RPBE//rev-vdW-DF2 predicts that the reaction AlH(CH3)2* → Al(CH3)2* + H* on Al-terminated γ-TiAl(110) precovered with 3.7 CH3CH(CH3)O per nm² (1.37 nm² cell) (remark: the layer rearranges into a higher form than its reference, and a lower one may exist; the search may have missed a lower arrangement of the layer; the barrier may be far too high, as the top wasn't joined to the reactant; any barrier to entering the layer is left out; no saddle, as the path falls straight to the products; further bonds break past the saddle) has an energy of the highest point on the proposed path relative to the gas-phase reactant of 0.61 eV.
PBEsol on HSE06 geometries gives an O vacancy in zircon (ZrSiO4) (charge +1, spin 1/2, about Cs symmetry, nucleus: Zr with 7 O at 2.03 to 2.27 Å, 3.78 Å from the atom with the most spin) (remark: this charge is never the stable one; the isotropic part is numerically unsure by about 3 MHz; the isotropic part lacks core polarization) an a_iso(⁹¹Zr) of -12.7 MHz.
r²SCAN+rVV10 predicts that a loss peak (mostly the O-H stretch of hydrogen-bonded OH bonded to Ge; the lower in wavenumber of 2 such) in the infrared difference spectrum (after less before, reacting groups only, field normal to the surface, 20 cm-1 line width) of the step Ge-O-H* + HfCl4 → Ge-O-HfCl3* + HCl (earlier: GeCl4 binds at O-H and loses Cl as HCl, then H2O replaces the grafted group's Cl with OH, releasing HCl (three times)) on α-cristobalite SiO2(101) with 4.9 single silanols per nm² (1.6 nm² cell) (remark: such values missed their lab check in r2SCAN+rVV10; the product may have lower forms) has an ω_harm of 3361 1/cm.
PBEsol on r²SCAN geometries predicts that interstitially incorporated Zr in amorphous NbN (relaxed from the largest voids, mean over sites) (remark: the same calculation in r2SCAN missed its lab check; a learned potential made the glass; other atoms move most in some hops; single hops understate the barrier to diffusion) has a min Em (single hop) of 1.94 eV.
PBEsol on r²SCAN geometries predicts that Li migration by the vacancy mechanism in Nb2N [P-31m] (on Nb's site, paired with a vacancy of Nb) (remark: not checked against measurements; activation energies built on it missed their lab check) has a migration barrier within the (001) plane of 3.14 eV, an upper bound on the 3D migration barrier of 3.58 eV and an E_saddle,max (solute hops) − E_min (solute–vacancy pair) of 1.46 eV.
HSE06 ΔSCF on r²SCAN+rVV10 geometries predicts that an N atom (bonded to 2 C and Hf; one of 3 alike) of intact adsorbed Hf(NMe2)4 on amorphous Si3N4 terminated with 4.3 F and 4.3 NH per nm² (coverage 0.86 per nm²) (remark: its lab check passed, but had no case like this; one small patch, and a learned potential made the glass; the surface is metastable, as it has a lower form) has a N 1s binding energy (referenced to the vacuum level of the adsorbate-free surface, calibrated to one measured line) of 402.89 eV and a XPS chemical shift of N 1s from the substrate component of -0.02 eV.
r2SCAN predicts that an O atom (bonded to 3 In and 1 Zn; 2.51 Å from the defect) at an O vacancy holding one H (charge -1; as H on metal; the missing O was bonded to 1 In, 1 Ga and 2 Zn; nearest metals Zn at 1.6 Å, Ga at 1.7 Å, Zn at 2.0 Å, In at 2.6 Å and Zn at 3.2 Å) in amorphous 4:2:3 indium-gallium-zinc oxide (remark: such values missed their lab check; a learned potential made the glass; it may ionize in a larger cell; metals trap two of the electrons, and in HSE06 such forms are almost never as stable as charge +1) has a nuclear quadrupole coupling constant C_Q of ¹⁷O of 1.91 MHz and a quadrupolar asymmetry parameter ηQ of 0.75.
HSE06 predicts that H interstitial in amorphous In-W-Zn-O (In:W:Zn = 3:1:2) (remark: a learned potential made the glass; the activation energy is too high, to judge by measurements on In-Ga-Zn oxides) has a σ(Em) for long-range migration from the deepest site, over samples, q = +1 of 0.17 eV.
ωB97M-V//ωB97X-D3(BJ) gives SnCl3(CF3COCHCOCF3) + e⁻ → SnCl3 + [CF3COCHCOCF3]⁺ (rearranged) + 2 e⁻, gas phase (hfac: hexafluoroacetylacetonato) (remark: not checked against measurements) a 0 K thermochemical threshold energy of 13.01 eV.
PBEsol gives Cu substituting for Si at the Σ5 (310)[001] symmetric tilt grain boundary in fluorite NiSi2 (one solute atom per 0.92 nm²) (remark: not checked against measurements; may depend strongly on the coverage; the fracture surfaces are metastable; the cut leaves faces that lie above the crystal's plain ones) a change in Griffith work of interfacial separation per solute atom (Rice-Wang, negative if embrittling), solute kept at the site where cleavage finds it of 0.64 eV.
r2SCAN gives Os on Zn's site in wurtzite ZnO [P63mc] (net spin 1 μB at charge +3 and 0 μB at charge +2) (remark: such energies were too low in their lab check) a vertical emission energy for radiative electron capture at charge state +3 of 0.25 eV and an E_abs for hole photoemission to the valence band from q = +3 (vertical) of 1.01 eV.
HSE06 on r²SCAN geometries gives an In atom (bonded to 6 O; 2.80 Å from the defect) at an O vacancy with one H 3.2 Å away (charge -1; as H on metal; the missing O was bonded to 3 In and 1 Ga; the metals nearest to the vacant site are Ga at 1.7 Å, In at 1.8 Å, In at 2.5 Å, Ga at 3.6 Å and Ga at 3.7 Å) in amorphous In-Ga oxide (In:Ga = 1:1) (remark: such values missed their lab check, which had only other elements; a learned potential made the glass; metals trap two of the electrons, and in HSE06 such forms are almost never as stable as charge +1) a ¹¹⁵In nuclear quadrupole coupling constant (C_Q) of -185 MHz.
B3LYP-D4/C-PCM with 12 explicit outer waters predicts that [Co(C2H3N3)2(H2O)4]³⁺(aq) (octahedral, singlet, ligand bound by 2 ring N, protonated at ring N ×2; ligand, in any protonation state: 1,2,4-triazole) has an average Co–N bond distance to the ligand ring of 1.914 Å, a mean Co–O(water) bond distance of 1.925 Å, a number of hydrogen bonds donated to outer-sphere water molecules of 8 and a number of solute–outer water hydrogen bonds with the solute as acceptor of 1.
rev-vdW-DF2 predicts that an ordered monolayer of the carboxylic acid C5H10O2 (R-COOH → RCOO* + H*, R = butyl, H* on a surface anion) on unmodified MgO (100) surface (3.25 molecules per nm², 2 per cell) has a number of gauche defects in the chains of 0 per cell, a mean count of surface attachment bonds of 2 per molecule and a mean bond length between adsorbate O and surface Mg of 2.11 Å.
r²SCAN molecular dynamics predicts that the recoil ejection of CuCl from the surface of Cl/Cu(111) at a coverage of 6.1 atoms/nm² (kick along the outward normal to the group CuCl as a whole with ligands that it shared with its neighbours, which has 9 Cu-Cu and 2 Cl-Cu bonds to the surface and whose Cu lies 1.86 Å below the highest atom, 0.66 nm² cell at 0 K, one trajectory after a recoil of 6.766 eV) has a change in potential energy ΔU at t = 125.63 fs of 3.66 eV, a change in potential energy ΔU at t = 147.58 fs of 3.77 eV, a change in potential energy ΔU at t = 176.81 fs of 3.93 eV, a change in potential energy ΔU at t = 203.26 fs of 4.51 eV, a change in potential energy ΔU at t = 243.45 fs of 5.20 eV and a change in potential energy ΔU at t = 292.35 fs of 5.16 eV.
harmonic transition-state theory on r²SCAN+rVV10//rev-vdW-DF2 predicts that the reaction Ru(CH2CHCHCH2)(PhEt)* → Ru(CH2CHCHCH2)* + PhEt* on Ru(10-15) precovered with 1.2 PhEt per nm² (1.69 nm² cell, PhEt: ethylbenzene) (remark: the same calculation in rev-vdW-DF2 missed its lab check on clean surfaces' barriers; the barrier may be too high, as the path starts above the reactants' lowest state; the saddle has no imaginary mode on a rigid slab; may be too fast, as any rise to the separated fragments isn't counted) has a log10(sr) at 300 °C, with sr the reactive sticking coefficient without blocking by the layer of 0.0.